According to HSE06 hybrid DFT, calcium metatantalate (CaTa2O6) (P-31m, no. 162) has a calculated smallest valence-to-conduction band separation at the same k-point of 5.87 eV, a calculated fundamental gap including spin–orbit effects of 5.84 eV and a calculated direct band gap with SOC of 5.86 eV. In the lab, CaTa2O6 (phase not stated) shows a band gap of 4.0 eV.
At the r2SCAN meta-GGA level, TiPd12Ag3 (P4/mmm, no. 123) shows a net magnetization of 0.029 T and a DOS spin polarization at EF of -7 %.
At the r2SCAN meta-GGA level, ScIr2Al (Fm-3m) shows an E_form of -1.1 eV per atom.
At the r2SCAN+U level, Li2TiV2O6 (P-1, no. 2) shows a maximum integrated spin magnetization within an atomic sphere of 1.47 Bohr magnetons.
At the r2SCAN meta-GGA level, CeYCu2O2Te2 (P4mm, no. 99) shows a distance to the convex hull of 37 meV/atom, an E_coh per atom of 5.27 eV per atom, a density ρ of 6.91 g/cm3 and an E_form (SOC) of -2.006 eV per atom.
According to r2SCAN meta-GGA, HfTaGa (Ima2, no. 46) (remark: metallic, and in good metals electrons carry most of the heat) has an electronic thermal conductivity from the Wiedemann–Franz law at 300 K of 21 W m⁻¹ K⁻¹, a B/G ratio of 1.53, a vl of 4.80 km/s, a transverse elastic wave velocity vt of 2.84 km/s, an average acoustic velocity of 3.14 km/s, a Debye characteristic temperature of 357 K and a minimum lattice thermal conductivity of 0.85 W m⁻¹ K⁻¹.
According to r2SCAN meta-GGA, AgZn3 (P-6m2, no. 187) has a B0 of 98 GPa.
According to r2SCAN meta-GGA, MgNiRuSi (F-43m) has a R(450 nm) of 41 %, a R(550 nm) of 51 %, a R(633 nm) of 48 % and a R(650 nm) of 49 %.
According to r2SCAN+rVV10, CaSn2Te4 (Cmcm) has a number of 5s electrons per tin atom in filled states of 1.8, an EF-referenced center of mass of the occupied Sn 5s partial DOS of -6.71 eV, a number of 5p electrons per tin atom in filled states of 2.0, a number of 5s electrons per tellurium atom in filled states of 1.8, an EF-referenced center of mass of the occupied Te 5s partial DOS of -11.36 eV and a number of 5p electrons per tellurium atom in filled states of 4.5.
At the r2SCAN+rVV10 level, C3H10BaNO9P3 (P-1) shows a B/G ratio of 2.25, a vl of 4.88 km/s, a transverse elastic wave velocity vt of 2.58 km/s, an average acoustic velocity of 2.88 km/s, a Debye characteristic temperature of 400 K and a minimum lattice thermal conductivity of 1.2 W m⁻¹ K⁻¹.
At the r2SCAN meta-GGA level, Ti2CuSn (P4/mmm, no. 123) shows an ε1 at 633 nm of 2.8 and an Im(ε) at 633 nm of 18.
At the r2SCAN meta-GGA level, PtAuGa (Imm2) shows a mean atomic volume of 17 Å³ per atom.
According to r2SCAN meta-GGA, HoSF (P4/nmm, no. 129) has a B0 of 120 GPa.
According to r2SCAN meta-GGA, ZnAlSn (P4/nmm, no. 129) has a number of 3d electrons per zinc atom in filled states of 9.9, an EF-referenced center of mass of the occupied Zn 3d partial DOS of -8.01 eV, a number of 3p electrons per aluminum atom in filled states of 2.4, an EF-referenced center of mass of the occupied Al 3p partial DOS of -4.59 eV, a number of 5s electrons per tin atom in filled states of 1.7 and an EF-referenced center of mass of the occupied Sn 5s partial DOS of -6.76 eV.
According to r2SCAN+rVV10, YAsS3 (Ama2) has a CBM effective mass of 0.35 m₀.
According to r2SCAN meta-GGA, BaPtS3 (P6_3/mmc, no. 194) has an E_form of -1.2 eV per atom.